DFT results

| formula | space group | system | theory | result |
|---|---|---|---|---|
| CdI2-type FeBr₂ | P-3m1 | ultrathin sheet, N = 2 layers | rev-vdW-DF2 | average nearest-neighbor distance 2.602 angstrom; thickness excluding van der Waals radii 9.245 angstrom; average interlayer distance d 6.225 angstrom |
| wurtzite GaAs(11-20) | P6₃mc | film thickness 12.0 Å | PBEsol | average nearest-neighbor distance 2.443 angstrom; geometric slab thickness excluding atomic radii 10.45 angstrom; shortest interatomic distance 2.416 angstrom |
| TiNiSi | F-43m | (110) surface, 5.9 Å film | PBE | average nearest-neighbor distance 2.342 angstrom; geometric slab thickness excluding atomic radii 3.936 angstrom; shortest interatomic distance 2.323 angstrom |
| cobalt nickel silicide (CoNiSi₄) | C2/m | (100) surface plane, film thickness 18.5 Å | PBEsol | average nearest-neighbor distance 2.282 angstrom; geometric slab thickness excluding atomic radii 16.76 angstrom; shortest interatomic distance 2.246 angstrom |
| GeSiO₄(110) | I4₁md | film thickness 6.5 Å | PBE | average nearest-neighbor distance 1.776 angstrom; geometric slab thickness excluding atomic radii 6.249 angstrom; shortest interatomic distance 1.714 angstrom |
| Sc-Ag compound ScAg₂ | I4/mmm | (001) surface plane, film thickness 4.5 Å | PBE | average nearest-neighbor distance 2.966 angstrom; geometric slab thickness excluding atomic radii 3.117 angstrom; shortest interatomic distance 2.966 angstrom |
| MoB4 | Immm | (110) surface, 7.6 Å film | PBE | average nearest-neighbor distance 1.825 angstrom; geometric slab thickness excluding atomic radii 5.660 angstrom; shortest interatomic distance 1.678 angstrom |
| Au-Cu-Sn-Bi compound AuCuSnBi | P3m1 | (11-20) surface plane, film thickness 6.7 Å | PBE | average nearest-neighbor distance 2.705 angstrom; geometric slab thickness excluding atomic radii 4.718 angstrom; shortest interatomic distance 2.636 angstrom |
| scandium indium nitride (ScInN₂) | C2/m | (010) surface plane, film thickness 6.5 Å | PBEsol | average nearest-neighbor distance 2.117 angstrom; geometric slab thickness excluding atomic radii 4.947 angstrom; shortest interatomic distance 2.025 angstrom |
| Cu3Sn | P63/mmc | (0001) surface, 8.5 Å film | PBEsol | average nearest-neighbor distance 2.600 angstrom; geometric slab thickness excluding atomic radii 6.726 angstrom; shortest interatomic distance 2.552 angstrom |
| HfSiTe4 | Cmc21 | (110) surface, 3.8 Å film | PBE | average nearest-neighbor distance 2.634 angstrom; geometric slab thickness excluding atomic radii 4.380 angstrom; shortest interatomic distance 2.546 angstrom |
| zinc-blende GaN | F-43m | (110) surface, 9.5 Å film | LDA | average nearest-neighbor distance 1.887 angstrom; geometric slab thickness excluding atomic radii 7.926 angstrom; shortest interatomic distance 1.826 angstrom |